Calculated properties

When MnCo2B (Cm, monoclinic) is calculated with r2SCAN, the net spin moment is 0.00 μB per atom. When Ni3Pd11Sb2 (Pmmn) is calculated with r2SCAN, the volume is 14.7 A^3/atom. When the (211) surface of MgTe (Pm-3n) is calculated with r2SCAN+rVV10, the specific surface energy is 0.28 J/m2. We ran r2SCAN on Sc2GaO4 (P21/c) and found that its crystallographic density D_x is 4.28 g/cc, its E_compound − E_competing phases is 100 meV atom⁻¹ and its E_coh is 6.34 eV/atom. When KCo2N2 (I4/mcm, tetragonal) is calculated with PBEsol, the crystallographic density D_x is 3.68 g/cc, the E_compound − E_competing phases is 26 meV atom⁻¹ and the DOS at E_F is 0.73 per eV per atom. When LaF (P-3m1) (no spin) is calculated with r2SCAN, the volume is 25.3 A^3/atom. When IrSbTe4 (P21) is calculated with r2SCAN+rVV10, the crystallographic density D_x is 7.61 g/cc, the E_compound − E_competing phases is 80 meV atom⁻¹ and the E_coh is 3.57 eV/atom. We ran r2SCAN+rVV10 on NaBi (P4/mmm) and found that its formation energy from the elements is -0.39 eV/atom. In the lab, NaBi (P4/mmm) shows a formation enthalpy of -15.6 kcal/mol (298 K). We ran r2SCAN on MgSc2NbO5N (P1) and found that its volume is 11.5 A^3/atom. We ran r2SCAN on ordered In0.5Al0.5N (I-42d, tetragonal) and found that its net spin moment is 0.00 μB per atom. We ran HSE06 on Cu3Pd(P2O7)2 (P-1) and found that its computed direct band gap is 3.51 eV. When Zn3In4Te9 (C2, monoclinic) (light: sun, lifetime: 1, gap: HSE06, bands: semilocal) is calculated with HSE06, with r2SCAN's spin-orbit correction, the computed energy gap of the cell's light-absorbing material is 1.38 eV. We ran r2SCAN on Fe5Sn (Cmmm) and found that its net spin moment is 2.18 μB per atom. We ran PBEsol on Nb11B2N5 (Pmn21) and found that its formation energy from the elements is -0.99 eV/atom. When MnPt2 (I4/mmm, tetragonal) is calculated with r2SCAN, the volume is 14.8 A^3/atom. When Ga2RuO6 (P21/c) is calculated with r2SCAN, the crystallographic density D_x is 5.47 g/cc, the E_compound − E_competing phases is 72 meV atom⁻¹ and the E_coh is 4.71 eV/atom.